Crystal, Space group, System, Method, Remark, Result, experiment
CaMg3F8, Immm, -, PET-OMat-S+D3(BJ) (machine-learned potential), -, alloy formation enthalpy from the P42/mnm parent compounds MgF2 and CaF2 29.67 meV/atom, -
Ga3Al4P6As, Cm, "neutral P-on-Ga antisite (site 2 of 3), 28-atom cell", r2SCAN, -, average outward displacement of the defect's nearest neighbors 0.050 angstrom; max. displacement of host atoms 0.110 angstrom, -
ordered Cd0.25Zn0.75S0.75Se0.25, P3m1, "neutral Vac_Cd, 32-atom supercell, elemental reference states", TM, doubtful: it includes the strain energy of another functional's geometry, defect formation enthalpy ΔHf 3.32 eV, -
ZrPd2O6, P-31m, "Pt substituting for Pd, 1 in 6", PBEsol, -, ΔE_sub -0.41 eV, -
Ti10Zn8AlGa, I4/mmm, -, PBEsol, -, density of electronic states g(E) within roughly 0.4 eV on either side of the Fermi level 0.952 states/eV per atom; shear modulus (VRH average) 48.14 GPa; E_Hill 127.8 GPa; maximum zone-centre vibrational frequency of the computational cell 332.6 cm-1; alloy formation enthalpy from the P4/mmm parent compounds Ti5Zn4Al and Ti5Zn4Ga -0.536 meV/atom; Poisson's ratio from the Hill-averaged bulk and shear moduli 0.327, -
ZnTe, F-43m, "Ca substituting for Zn, 1 in 16", evGW0@r2SCAN, -, computed maximum gap around the Fermi energy 2.448 eV; computed energy separation between the highest filled and lowest empty states 2.448 eV, "undoped ZnTe (cubic, F-43m): band gap = 2.25 eV (300 K)"
CIn2Ir2Ni4, P4/mmm, "neutral In_Ir, 36-site supercell", rev-vdW-DF2, "doubtful: the average over energy may be far from the value at the Fermi level itself, and can even change the other way", density of electronic states g(E) within roughly 0.4 eV on either side of the Fermi level 0.490 states/eV per atom, -
YCu4Ga6, P-6m2, "Cd substituting for Ga (12-fold site), 1 in 18", PBEsol, -, density of electronic states g(E) within roughly 0.4 eV on either side of the Fermi level 0.313 states/eV per atom, -